{"compound": "Li2SrGeTe4", "space_group": "I-42m", "method": "AFQMC on cohesion (against r²SCAN+rVV10)", "change in cohesive energy on going from DFT to auxiliary-field QMC [eV atom⁻¹]": -0.09}
{"compound": "CsCuH2", "space_group": "Fd-3m", "method": "AFQMC on cohesion (against r²SCAN)", "change in cohesive energy on going from DFT to auxiliary-field QMC [eV atom⁻¹]": -0.04}
{"compound": "CsAgO", "space_group": "Cmcm", "method": "AFQMC on cohesion (against r²SCAN+rVV10)", "change in cohesive energy on going from DFT to auxiliary-field QMC [eV atom⁻¹]": -0.18}
{"compound": "calcium monoaluminate", "space_group": "P21/m", "method": "AFQMC on cohesion (against r²SCAN)", "change in cohesive energy on going from DFT to auxiliary-field QMC [eV atom⁻¹]": -0.06}
{"compound": "CsCl-type caesium iodide", "space_group": "Pm-3m", "method": "AFQMC on cohesion (against r²SCAN+rVV10)", "change in cohesive energy on going from DFT to auxiliary-field QMC [eV atom⁻¹]": -0.03}
{"compound": "barium tellurite", "space_group": "P21/m", "method": "AFQMC on cohesion (against r²SCAN)", "change in cohesive energy on going from DFT to auxiliary-field QMC [eV atom⁻¹]": -0.05}
{"compound": "zinc blende beryllium monosulfide", "space_group": "F-43m", "method": "AFQMC on cohesion (against r²SCAN)", "change in cohesive energy on going from DFT to auxiliary-field QMC [eV atom⁻¹]": -0.01}
{"compound": "rock salt silver monobromide", "space_group": "Fm-3m", "method": "AFQMC on cohesion (against r²SCAN)", "change in cohesive energy on going from DFT to auxiliary-field QMC [eV atom⁻¹]": 0.09}
{"compound": "alpha-trilithium nitride", "method": "AFQMC on cohesion (against r²SCAN)", "change in cohesive energy on going from DFT to auxiliary-field QMC [eV atom⁻¹]": 0.05}
{"compound": "CsTlAg2Se2", "space_group": "P4mm", "method": "AFQMC on cohesion (against r²SCAN+rVV10)", "change in cohesive energy on going from DFT to auxiliary-field QMC [eV atom⁻¹]": -0.16}
{"compound": "matlockite (lead chloride fluoride)", "method": "AFQMC on cohesion (against r²SCAN)", "change in cohesive energy on going from DFT to auxiliary-field QMC [eV atom⁻¹]": 0.13}
{"compound": "TlInBr2", "space_group": "R-3m", "method": "AFQMC on cohesion (against r²SCAN)", "change in cohesive energy on going from DFT to auxiliary-field QMC [eV atom⁻¹]": 0.20}
{"compound": "lithium metaborate", "space_group": "Cmc21", "method": "AFQMC on cohesion (against r²SCAN)", "change in cohesive energy on going from DFT to auxiliary-field QMC [eV atom⁻¹]": -0.02}
{"compound": "CsRbO", "space_group": "F-43m", "method": "AFQMC on cohesion (against r²SCAN)", "change in cohesive energy on going from DFT to auxiliary-field QMC [eV atom⁻¹]": 0.04}
{"compound": "dilithium metasilicate", "space_group": "Cmc21", "method": "AFQMC on cohesion (against r²SCAN)", "change in cohesive energy on going from DFT to auxiliary-field QMC [eV atom⁻¹]": 0.04}
{"compound": "cristobalite-type boron arsenate", "method": "AFQMC on cohesion (against r²SCAN)", "change in cohesive energy on going from DFT to auxiliary-field QMC [eV atom⁻¹]": 0.01}